Within r2SCAN, an O atom (bonded to 3 In and 1 Zn; 3.69 Å from the defect) at interstitial H (charge -1; as H on metal; nearest metals Zn at 1.6 Å, In at 2.0 Å, Zn at 3.2 Å, Zn at 3.3 Å and In at 3.7 Å) in amorphous InGaZnO4 of low density (5.53 g/cm³) (remark: such values missed their lab check; a learned potential made the glass; usually not the lowest form at this charge) is found to have a NQCC C_Q for ¹⁷O of -3.21 MHz and an asymmetry ηQ of the quadrupole coupling tensor of 0.83.